First-principles data

RuIn$_{2}$ [P4/mmm] by vdW-DF3-opt1 => theoretical bandgap energy 0.00 eV
InBiTe$_{2}$ [R$\bar{3}$m] by DFT-PBEsol => lowest zone-center optical phonon frequency (negative if imaginary) 55.04 1/cm
A15 Nb$_{3}$Rh by SCAN => D(E) averaged from about 0.4 eV below to about 0.4 eV above E$_{F}$ 0.774 states/eV per atom
SbInSe$_{3}$ [R3c] by EV93 => electron effective mass m* 1.29 m_e
Pt2AgGa [P4/mmm] by DFT-PBEsol => formation energy per atom -0.40 eV/atom
CSe$_{2}$ [R$\bar{3}$c] by r2SCAN+D3(BJ) => crystal density 3.195 g cm⁻³, ⟨d$_{NN}$⟩ 1.691 Å, a 12.43 Å, lattice parameter c 15.85 Å, first-shell ⟨d⟩ at the Se site 1.691 Å
MgYPdAu [F$\bar{4}$3m] by LAK => D(E) averaged from about 0.2 eV below to about 0.2 eV above E$_{F}$ 0.581 states/eV per atom, mean Fermi velocity ⟨v$_{F}$⟩ 6.732 10⁵ m/s
HgSnAsSb [I2$_{1}$2$_{1}$2$_{1}$] by DFT-r2SCAN (remark: doubtful: two programs disagree under PBEsol) => atomic volume 31.7 A^3/atom
LiMgCuSn [F$\bar{4}$3m] by DFT (LDA) => C44 59.35 GPa, Poisson's ratio ν$_{H}$ in the Hill approximation 0.287, longitudinal wave speed c$_{L}$ in a polycrystal 4.560 km/s, polycrystalline transverse sound velocity 2.492 km/s, θ$_{D}$^el 330.8 K
Hf$_{2}$RhZn [P4/mmm] by PBEsol+DMFT => largest long-lived d-shell local moment in the paramagnetic state 0.068 Bohr magnetons, largest instantaneous d-electron local moment 1.229 Bohr magnetons, mass enhancement m*/m 1.037
PtAg$_{3}$ [Pm$\bar{3}$m] by HSE12s => D(E) averaged from about 0.2 eV below to about 0.2 eV above E$_{F}$ 0.238 states/eV per atom, mean Fermi velocity ⟨v$_{F}$⟩ 11.70 10⁵ m/s
RbPBr$_{6}$ [C2/m] by DFT-PBEsol => first-shell ⟨d⟩ at the Br site 2.364 Å
GaSeI [P21/m] by SCAN => electron effective mass m* 0.39 m_e
hexagonal Y$_{2}$O$_{3}$ [P$\bar{3}$m1], +1.5% axial strain in the [1$\bar{1}$00] direction by DFT-r2SCAN => E(ε) − E(0) 0.801 meV per atom, axial stress under uniaxial loading (tensile positive) 1.131 GPa
TiAgIn [F$\bar{4}$3m] by DFT-PBEsol => atomic volume 20.3 A^3/atom
CdSiPAs [I2$_{1}$2$_{1}$2$_{1}$] by DFT-PBEsol => atomic volume 22.3 A^3/atom